First-principles data

Crystal  Symmetry  Theory  Remark  Energy of mixing ΔE<sub>mix</sub> (reference states: V<sub>2</sub>O<sub>5</sub> and Nb<sub>2</sub>O<sub>5</sub>, both in space group Pmmn) [meV atom⁻¹]
NbVO5  Pmn21  LDA+U  doubtful: it includes the strain energy of another functional's geometry  12.94